Ge2P2S6 (Pc) / r2SCAN+SOC / spin splitting of the valence band 0.00 meV / conduction-band spin splitting 9 meV
Y5Ir2Pb (I4/mcm) / r2SCAN meta-GGA / theoretical Eg 0.0 eV
PdSe2 (palladium diselenide) (Pbcn) / r2SCAN meta-GGA / Se–Se nearest-neighbor distance 2.49 Å / distance between the nearest palladium and selenium atoms 2.57 Å
PaBiSi2O8 (I-4m2) / r2SCAN+SOC / spin splitting of the valence band 0.00 meV / α (VB spin splitting) 0.05 eV Å / conduction-band spin splitting 27 meV